DFT results

| Compound | Case | Theory | Remark | Result |
|---|---|---|---|---|
| Si | selenium–nitrogen complex (Se_Si–N_i), charge +1, Cs symmetry, local vibrational mode: the 2nd highest of 3 | HSE06 at r2SCAN's lattice | - | harmonic mode frequency ω (64-site supercell, Brillouin zone sampled at one point) 701 cm^-1 |
| α-cristobalite SiO2(101) with 4.9 single silanols per nm² | band of the torsion of OH bonded to Si (one mode per cell) at the reacting site after the step O-SiH3* + H2O → O-SiH2(OH)* + H2 (earlier: SiH3(NiPr2) binds at O-H and loses NiPr2 as HNiPr2), 1.6 nm² cell | rev-vdW-DF2 | such values missed their lab check in r2SCAN+rVV10; the product may have lower forms; less sure, as it couples to atoms that were held | harmonic frequency ω 604 cm^-1 |